First-principles data

LAK on r2SCAN geometries run on amorphous InGaO_x (In/Ga = 1/2), O atom (bonded to 1 In and 3 Ga at 1.86 to 2.34 Å), pristine, quenched model 6 (remark: such values missed their lab check; a learned potential made the glass; the sign means little, as η is near 1) finished: C_Q(¹⁷O) = -3.28 MHz